Simulation summary

At the r2SCAN level, CaAg2Zn2 [I4/mmm] shows a lightness in the CIE L*a*b* color space of 94, a CIE a* of 0.00, a CIELAB b* (+ yellow, − blue) of 2 and a C*ab of 2.